{"formula": "interface model of orthorhombic Hf0.5Zr0.5O2(100) on a-SiO2", "case": "Si atom (bonded to 4 O at 1.58 to 1.69 Å; 3.2 Å from the defect's centre; 1.0 Å into the amorphous SiO2 from the interface) at an O vacancy with added Cl (charge +3; 0.5 Å into the amorphous SiO2 from the interface) in a stack", "xc": "PBEsol ΔSCF on HSE06 geometries", "remark": "atoms' shifts narrowly missed their lab check; one small model of the interface; the alloy is an ordered stand-in; the frozen core made Si's shifts 12% too large in test molecules", "Si 2p core-level shift relative to the same atom in the defect-free structure [eV]": 1.10, "initial-state component of the Si 2p CLS vs. the same atom in the defect-free cell [eV]": 1.11, "final-state (screening) contribution to the Si 2p binding energy shift relative to the same atom in the defect-free structure [eV]": -0.01}
{"formula": "Si(001)/SiO2/HfO2 (model 2)", "case": "Si atom (bonded to 1 F at 1.60 Å, 1 O at 1.63 Å and 2 Si at 2.33 Å; bonded to the added F; 0.6 Å into the Si from the Si/SiO2 interface at the channel's upper face) at a Si dangling bond (backed by two Si and one O) with added F (charge 0; 0.1 Å into the amorphous SiO2 from the Si/SiO2 interface at the channel's upper face) in a stack", "xc": "HSE06 ΔSCF", "remark": "atoms' shifts narrowly missed their lab check; one small model of the interface; the frozen core made Si's shifts 12% too large in test molecules", "Si 2p binding energy minus its mean over interior atoms of the silicon without the defect [eV]": 1.99}
{"formula": "baddeleyite-type HfO2", "case": "pair made of La at the Hf position and Si at the Hf position, charge -1, atom: Si with 4 O at 1.63 to 1.70 Å, part of the defect", "xc": "PBEsol ΔSCF on r2SCAN geometries", "remark": "such values missed their lab check; the frozen core may make Si's shifts 10 to 20% too large", "Si 2p binding energy minus that of silicon substituting for hafnium in charge state 0 [eV]": -0.33}
{"formula": "4H-SiC substrate with its polar faces covered by nitrided SiO2", "case": "Si atom (bonded to 1 F at 1.60 Å and 3 C at 1.88 Å; bonded to the added F; 0.8 Å into the 4H-SiC from the interface at the Si face (0001) of 4H-SiC) at a Si dangling bond (backed by three C) with added F (charge 0; at the interface at the Si face (0001) of 4H-SiC) in a stack", "xc": "r2SCAN ΔSCF on HSE06 geometries", "remark": "atoms' shifts narrowly missed their lab check; one small model of the interface; the frozen core made Si's shifts 12% too large in test molecules", "Si 2p core-level shift (CLS) referenced to the average binding energy inside the 4H-SiC with the defect absent [eV]": 0.88}
{"formula": "slab of GaN with SiO2-covered polar faces", "case": "Si atom (bonded to 3 O at 1.60 to 1.72 Å and 1 N at 1.73 Å; 1.5 Å from the defect's centre; 1.0 Å into the amorphous SiO2 from the interface at the N face (000-1) of GaN) at an O vacancy (charge +2; 1.7 Å into the amorphous SiO2 from the interface at the N face (000-1) of GaN) in a stack", "xc": "r2SCAN ΔSCF on HSE06 geometries", "remark": "atoms' shifts narrowly missed their lab check; one small model of the interface; atoms move off their sites; the frozen core made Si's shifts 12% too large in test molecules", "Si 2p core-level shift relative to the same atom in the defect-free structure [eV]": 2.14}
{"formula": "HfO2/Si(001)", "case": "Si atom (bonded to 4 Si at 2.34 to 2.62 Å; 0.6 Å from the defect's centre; 4.2 Å into the Si from the interface) at a Si vacancy (charge 0; 4.6 Å into the Si from the interface) in a stack", "xc": "PBEsol ΔSCF on HSE06 geometries", "remark": "atoms' shifts narrowly missed their lab check; one small model of the interface; atoms move off their sites; the defect has rebonded away from its first site; the frozen core made Si's shifts 12% too large in test molecules", "Si 2p core-level shift relative to the same atom in the defect-free structure [eV]": 0.49, "initial-state component of the Si 2p CLS vs. the same atom in the defect-free cell [eV]": 0.75, "final-state (screening) contribution to the Si 2p binding energy shift relative to the same atom in the defect-free structure [eV]": -0.26}
{"formula": "Hf0.5Zr0.5O2/SiO2/Si(001)", "case": "Si atom (bonded to 3 O at 1.62 to 1.66 Å and 1 Si at 2.49 Å; 1.5 Å from the defect's centre; 0.5 Å into the amorphous SiO2 from the SiO2/Hf0.5Zr0.5O2 interface nearest the channel's lower face) at an O vacancy (charge 0; 1.7 Å into the amorphous SiO2 from the SiO2/Hf0.5Zr0.5O2 interface nearest the channel's lower face) in a stack", "xc": "PBEsol ΔSCF on HSE06 geometries", "remark": "atoms' shifts narrowly missed their lab check; one small model of the interface; a final state kept from drawing electrons into an empty level; the frozen core made Si's shifts 12% too large in test molecules; includes this model's interface dipole", "Si 2p binding energy minus its mean over interior atoms of the silicon without the defect [eV]": 2.74, "ΔE_init(Si 2p) relative to the mean binding energy inside the defect-free Si [eV]": 1.47, "Si 2p BE shift due to core-hole screening, relative to the mean line inside the Si in the absence of the defect [eV]": 1.27}
{"formula": "Si2N2O/Si(001)", "case": "Si atom (bonded to 3 N at 1.64 to 1.85 Å and 1 O at 1.66 Å; 0.0 Å from the defect's centre; 3.6 Å into the amorphous Si2N2O from the interface) at a Si dangling bond (backed by two N and one O) (charge +1; 3.6 Å into the amorphous Si2N2O from the interface) in a stack", "xc": "PBEsol ΔSCF on HSE06 geometries", "remark": "atoms' shifts narrowly missed their lab check; one small model of the interface; the frozen core made Si's shifts 12% too large in test molecules", "Si 2p core-level shift relative to the same atom in the defect-free structure [eV]": 1.43, "initial-state component of the Si 2p CLS vs. the same atom in the defect-free cell [eV]": 1.51, "final-state (screening) contribution to the Si 2p binding energy shift relative to the same atom in the defect-free structure [eV]": -0.08}
{"formula": "h-BN", "case": "pair made of Si at the B position and a N vacancy, at the measured lattice, charge +2, atom: Si with 3 N at 1.69 to 1.97 Å, part of the defect", "xc": "PBEsol ΔSCF on r2SCAN geometries", "remark": "such values missed their lab check; the frozen core may make Si's shifts 10 to 20% too large", "Si 2p binding energy minus that of silicon substituting for boron in charge state +1 [eV]": 1.12}
{"formula": "4H-SiC", "sg": "P63mc", "case": "C on Si's site next to vanadium (V, which isn't a vacancy) on Si's site, 4H polytype, charge +1, on the Si site with 4 C at 1.88 to 1.89 Å and the Si site with 4 C at 1.89 to 1.90 Å, atom: Si with 4 C at 1.87 to 1.92 Å, 3.0 Å from the defect", "xc": "PBEsol ΔSCF on r2SCAN geometries", "remark": "such values missed their lab check; the frozen core may make Si's shifts 10 to 20% too large", "Si 2p XPS chemical shift vs. the equivalent site in the defect-free crystal [eV]": 0.46, "Si 2p BE shift referenced to the mean over Si sites in the pristine host [eV]": 0.44}
{"formula": "amorphous SiO2 on amorphous InGaZnO4 (model 2)", "case": "Si atom (bonded to 3 O at 1.59 to 1.64 Å and 1 F at 1.62 Å; bonded to the added F; 0.5 Å into the amorphous SiO2 from the interface) at an O vacancy with added H and F (charge +2; 0.9 Å into the amorphous InGaZnO4 from the interface) in a stack", "xc": "r2SCAN ΔSCF on HSE06 geometries", "remark": "atoms' shifts narrowly missed their lab check; one small model of the interface; the frozen core made Si's shifts 12% too large in test molecules", "Si 2p core-level shift relative to the same atom in the defect-free structure [eV]": 1.66}
{"formula": "HfO2/SiO2 on Si0.75Ge0.25(001) pseudomorphically strained to Si", "case": "Si atom (bonded to 1 F at 1.60 Å, 1 O at 1.65 Å, 1 Si at 2.31 Å and 1 Ge at 2.33 Å; bonded to the added F; 0.7 Å into the Si0.75Ge0.25 from the Si0.75Ge0.25/SiO2 interface at the channel's upper face) at a Si dangling bond (backed by one Ge, one O and one Si) with added F (charge 0; 0.2 Å into the Si0.75Ge0.25 from the Si0.75Ge0.25/SiO2 interface at the channel's upper face) in a stack", "xc": "HSE06 ΔSCF", "remark": "atoms' shifts narrowly missed their lab check; one small model of the interface; the alloy is an ordered stand-in; the frozen core made Si's shifts 12% too large in test molecules", "ΔBE(Si 2p) vs. the interior average of defect-free Si0.75Ge0.25 [eV]": 1.88}
{"formula": "SiO2/Si3N4 stack", "case": "Si atom (bonded to 2 O at 1.62 to 1.63 Å, 1 N at 1.72 Å and 1 Si at 2.43 Å; 1.2 Å from the defect's centre; 0.2 Å into the amorphous Si3N4 from the interface) at an O vacancy (charge 0; 0.3 Å into the amorphous Si3N4 from the interface) in a stack", "xc": "HSE06 ΔSCF", "remark": "atoms' shifts narrowly missed their lab check; one small model of the interface; the frozen core made Si's shifts 12% too large in test molecules", "Si 2p core-level shift relative to the same atom in the defect-free structure [eV]": -0.74}
{"formula": "slab of GaN with Si3N4-covered polar faces", "case": "Si atom (bonded to 4 N at 1.71 to 1.78 Å; 3.4 Å from the defect's centre; 3.2 Å into the amorphous Si3N4 from the interface at the N face (000-1) of GaN) at an N vacancy (charge +3; 4.0 Å into the amorphous Si3N4 from the interface at the N face (000-1) of GaN) in a stack", "xc": "HSE06 ΔSCF", "remark": "atoms' shifts narrowly missed their lab check; one small model of the interface; the frozen core made Si's shifts 12% too large in test molecules", "Si 2p CLS vs. mean BE inside defect-free a-Si3N4 [eV]": 1.08}
{"formula": "m-HfO2(001) on a-SiO2", "case": "Si atom (bonded to 3 O at 1.61 to 1.67 Å and 1 Si at 2.47 Å; 1.3 Å from the defect's centre; 5.0 Å into the amorphous SiO2 from the interface) at an O vacancy (charge 0; 4.9 Å into the amorphous SiO2 from the interface) in a stack", "xc": "HSE06 ΔSCF", "remark": "atoms' shifts narrowly missed their lab check; one small model of the interface; the frozen core made Si's shifts 12% too large in test molecules", "Si 2p CLS vs. mean BE inside defect-free a-SiO2 [eV]": -0.79}
{"formula": "SiO2/Si(110)", "case": "Si atom (bonded to 1 H at 1.62 Å, 1 O at 1.62 Å and 2 Si at 2.32 to 2.33 Å; bonded to the added H; 1.1 Å into the Si from the interface) at interstitial H (charge +1; 0.6 Å into the Si from the interface) in a stack", "xc": "HSE06 ΔSCF", "remark": "atoms' shifts narrowly missed their lab check; one small model of the interface; the frozen core made Si's shifts 12% too large in test molecules", "Si 2p binding energy minus its mean over interior atoms of the silicon without the defect [eV]": 2.06}
{"formula": "wurtzite GaN", "case": "pair made of Si at the Ga position and Zn at the Ga position, charge 0, atom: Si with 4 N at 1.74 to 1.79 Å, part of the defect", "xc": "PBEsol ΔSCF on r2SCAN geometries", "remark": "such values missed their lab check; the frozen core may make Si's shifts 10 to 20% too large", "Si 2p binding energy minus that of silicon substituting for gallium in charge state +1 [eV]": -0.50}
{"formula": "A-type La2O3", "case": "pair made of Si at the La position and Sr at the La position, charge 0, atom: Si with 4 O at 1.65 to 1.67 Å, part of the defect", "xc": "PBEsol ΔSCF on r2SCAN geometries", "remark": "such values missed their lab check; the frozen core may make Si's shifts 10 to 20% too large", "Si 2p binding energy minus that of silicon substituting for lanthanum in charge state +1 [eV]": -0.14}
{"formula": "rutile GeO2", "sg": "#136", "case": "pair made of Al at the Ge position and Si at the Ge position, charge -1, atom: Si with 6 O at 1.76 to 1.85 Å, part of the defect", "xc": "PBEsol ΔSCF on r2SCAN geometries", "remark": "such values missed their lab check; the frozen core may make Si's shifts 10 to 20% too large", "Si 2p binding energy minus that of silicon substituting for germanium in charge state 0 [eV]": -0.43}
{"formula": "CuAu-I ordered InGaAs2", "sg": "P-4m2", "case": "Si on Ga's site next to a vacancy of As, In and Ga in alternate (001) planes (the real alloy is mostly random), charge 0, atom: Si with 3 As at 2.44 to 2.47 Å, part of the defect", "xc": "PBEsol ΔSCF on r2SCAN geometries", "remark": "such values missed their lab check; one k-point can split like atoms by about 0.3 eV; the frozen core may make Si's shifts 10 to 20% too large", "Si 2p binding energy minus that of silicon substituting for gallium in charge state +1 [eV]": -1.23}
{"formula": "Mo(110)/amorphous SiO2/Mo(110) with an excess of 1.8 O atoms nm⁻²", "case": "Si atom (bonded to 3 O at 1.64 to 1.70 Å and 1 N at 1.74 Å; bonded to the added N; 3.0 Å into the amorphous SiO2 from the electrode's outer plane) at N on O's site (1.5 Å outside the electrode's outer plane) in a stack", "xc": "LAK ΔSCF on r2SCAN geometries", "remark": "atoms' shifts narrowly missed their lab check; one small model of the interface; the stack has a lower, rebuilt form; the frozen core made Si's shifts 12% too large in test molecules", "Si 2p core-level shift relative to the same atom in the defect-free structure [eV]": -0.36}
{"formula": "diamond cubic Si", "case": "pair made of Pt on a lattice site and interstitial Na, charge +1, atom: Si with 3 Si at 2.30 to 2.51 Å, 1 Pt at 2.39 Å and 1 Na at 2.58 Å, 2.4 Å from the defect", "xc": "r2SCAN ΔSCF", "remark": "such values missed their lab check; the ground state's spin is unsure; one k-point can split like atoms by about 0.3 eV; the frozen core may make Si's shifts 10 to 20% too large; less sure, as charge may have moved towards the hole", "Si 2p core-level shift (CLS) referenced to the ideal bulk crystal [eV]": 0.40, "screening contribution to the Si 2p binding-energy shift with respect to the pristine crystal [eV]": -0.26}
{"formula": "zinc-blende GaP", "sg": "F-43m", "case": "Si on Ga's site next to Zn on Ga's site, charge 0, atom: Si with 4 P at 2.26 to 2.29 Å, part of the defect", "xc": "HSE06 ΔSCF on r2SCAN geometries", "remark": "such values missed their lab check; one k-point can split like atoms by about 0.3 eV; the frozen core may make Si's shifts 10 to 20% too large", "Si 2p binding energy minus that of silicon substituting for gallium in charge state +1 [eV]": -0.35}
{"formula": "fully strained Si0.5Ge0.5 on Si(001)", "case": "Si atom (bonded to 4 Si at 2.34 to 2.60 Å; 2.1 Å from the defect's centre; 7.7 Å into the Si0.5Ge0.5 from the other interface) at a Ge vacancy (charge -2; 7.8 Å into the Si0.5Ge0.5 from the interface) in a stack", "xc": "r2SCAN ΔSCF on HSE06 geometries", "remark": "atoms' shifts narrowly missed their lab check; one small model of the interface; the frozen core made Si's shifts 12% too large in test molecules", "ΔBE(Si 2p) vs. the interior average of defect-free Si0.5Ge0.5 [eV]": -0.77}
{"formula": "slab of Al0.25Ga0.75N with Si3N4-covered polar faces", "case": "Si atom (bonded to 3 N at 1.76 to 1.83 Å and 1 Si at 2.58 Å; 1.3 Å from the defect's centre; 3.3 Å into the amorphous Si3N4 from the interface at the N face (000-1) of Al0.25Ga0.75N) at an N vacancy (charge +1; 4.0 Å into the amorphous Si3N4 from the interface at the N face (000-1) of Al0.25Ga0.75N) in a stack", "xc": "HSE06 ΔSCF", "remark": "atoms' shifts narrowly missed their lab check; one small model of the interface; the frozen core made Si's shifts 12% too large in test molecules", "Si 2p CLS vs. mean BE inside defect-free a-Si3N4 [eV]": -0.42}
{"formula": "SiO2/Si0.75Ge0.25(110) stack with the Si0.75Ge0.25 coherently strained to silicon", "case": "Si atom (bonded to 1 O at 1.87 Å and 3 Si at 2.34 to 2.38 Å; 2.5 Å from the defect's centre; 0.8 Å into the Si0.75Ge0.25 from the interface) at interstitial H (charge +1; 1.2 Å into the amorphous SiO2 from the interface) in a stack", "xc": "r2SCAN ΔSCF on HSE06 geometries", "remark": "atoms' shifts narrowly missed their lab check; one small model of the interface; the frozen core made Si's shifts 12% too large in test molecules", "ΔBE(Si 2p) vs. the interior average of defect-free Si0.75Ge0.25 [eV]": 1.55}
{"formula": "Si3N4/Si(001)", "case": "Si atom (bonded to 4 N at 1.69 to 1.79 Å; 2.8 Å from the defect's centre; 3.1 Å into the amorphous Si3N4 from the interface) at interstitial H (charge +1; 4.2 Å into the amorphous Si3N4 from the interface) in a stack", "xc": "r2SCAN ΔSCF on HSE06 geometries", "remark": "atoms' shifts narrowly missed their lab check; one small model of the interface; the frozen core made Si's shifts 12% too large in test molecules", "Si 2p core-level shift relative to the same atom in the defect-free structure [eV]": 0.37}
{"formula": "amorphous SiO2 layer on rutile SnO2(101)", "case": "Si atom (bonded to 4 O at 1.58 to 1.68 Å; 0.7 Å into the amorphous SiO2 from the interface) in a stack", "xc": "r2SCAN ΔSCF on HSE06 geometries", "remark": "atoms' shifts narrowly missed their lab check; one small model of the interface; the frozen core made Si's shifts 12% too large in test molecules", "Si 2p XPS peak shift towards higher binding energy from the average position inside the amorphous SiO2 [eV]": -0.47}
{"formula": "ZrO2/SiO2/Si(001)", "case": "Si atom (bonded to 3 O at 1.62 to 1.66 Å and 1 Si at 2.51 Å; 1.2 Å from the defect's centre; 2.5 Å into the amorphous SiO2 from the Si/SiO2 interface at the channel's upper face) at an O vacancy (charge 0; 2.2 Å into the amorphous SiO2 from the Si/SiO2 interface at the channel's upper face) in a stack", "xc": "HSE06 ΔSCF", "remark": "atoms' shifts narrowly missed their lab check; one small model of the interface; the frozen core made Si's shifts 12% too large in test molecules; includes this model's interface dipole", "Si 2p binding energy minus its mean over interior atoms of the silicon without the defect [eV]": 3.07}